We ran HISS on the point defect Pb_Hf in m-hafnium dioxide (net magnetization 1 μB (q = +1), 0 μB (q = 0)) and found that its mass-weighted displacement ΔQ between the charge states (+1/0) is 3.51 amu^½ Å and its largest displacement of an atom between the charge states (+1/0) is 0.15 Å.